At the DFT-r2SCAN level, a freestanding 0.74-nm-diameter nanowire oriented along the [001] direction of Cu3Al intermetallic [Pmmn, #59] (transport along the wire at 300 K, repeat unit Al4Cu12 (16 atoms), axes chosen so that a is shorter than b) (remark: not checked against measurements) shows a ballistic conductance of 4.98 G₀, a ballistic conductance per cross-sectional area of 0.897 ×10¹⁵ S/m², a ratio to the bulk's ballistic conductance per area of 0.951 and a ratio to the bulk's conductivity (at the same constant relaxation time) of 0.758.
According to PBEsol + non-self-consistent spin-orbit coupling on rescaled r²SCAN geometries, a freestanding 0.56-nm-diameter nanowire oriented along the [110] direction of platinum dialuminide [Fm-3m, #225] (6 atoms/cell, cell formula Al4Pt2, 300 K, I ∥ wire axis) (remark: not checked against measurements; partly reconstructed from the ideal cut) has a ballistic conductance of 3.21 G₀, a ballistic conductance per cross-sectional area of 1.01 ×10¹⁵ S/m², a ratio to the bulk's ballistic conductance per area of 1.18 and a ratio to the bulk's conductivity (at the same constant relaxation time) of 0.779.
According to PBEsol + non-self-consistent spin-orbit coupling on rescaled r²SCAN geometries, a freestanding 1.09-nm-diameter nanowire oriented along the [110] direction of Ru2Al3 intermetallic [I4/mmm, #139] (30 atoms/cell, cell formula Al18Ru12, 300 K, I ∥ wire axis) (remark: not checked against measurements; functionals differ widely on its moments; its moments gain little, and may vanish with more k-points) has a ballistic conductance (Fermi level shifted by -0.2 eV) of 4.59 G₀, a ballistic conductance (Fermi level shifted by -0.1 eV) of 3.84 G₀, a ballistic conductance (Fermi level shifted by +0.1 eV) of 5.02 G₀ and a ballistic conductance (Fermi level shifted by +0.2 eV) of 5.47 G₀.
According to PBEsol on rescaled r²SCAN geometries, a freestanding 0.76-nm-diameter nanowire oriented along the [100] direction of tantalum carbide [Fm-3m, #225] (18 atoms/cell, cell formula Ta9C9, 300 K, I ∥ wire axis) (remark: not checked against measurements) has a ballistic conductance of 5.03 G₀, a ballistic conductance per cross-sectional area of 0.877 ×10¹⁵ S/m², a ratio to the bulk's ballistic conductance per area of 0.923 and a ratio to the bulk's conductivity (at the same constant relaxation time) of 0.746.